{"formula": "a vacancy of O at the 180° domain wall on (100) in polar orthorhombic (Pca21) Hf0.5Zr0.5O2", "case": "with the tetragonal pattern kept and the polar layers in register, cations ordered in planes that alternate along c, charge +2, defect at (0.25, 0.75, 0.25) of the non-polar parent's cell, 3-fold O site, one defect per 51 Å² of wall", "xc": "HSE06 on r2SCAN+rVV10 geometries", "remark": "not checked against measurements; the defect changes its form as the wall passes; a layer can be half reversed, so the wall's places are only nominal; the periodic cell distorts the wall's potential step; the wall slides freely from some places; the fixed cell favours places midway through a step; uncorrected for its images' field, which can attract the wall", "binding energy to the wall (positive if they attract) [eV]": 0.659}
{"formula": "Sc in place of Ti at the 180° domain wall on (100) in tetragonal PbTiO3", "case": "with a and b clamped to SrTiO3, charge -1, defect at (0.5, 0.5, 0.5) of the non-polar parent's cell, one defect per 65 Å² of wall", "xc": "r2SCAN on r2SCAN+rVV10 geometries", "remark": "not checked against measurements; uncorrected for its images' field, which can attract the wall", "binding energy to the wall (positive if they attract) [eV]": 0.109, "size of its energy difference between the two domains [eV]": 0.000}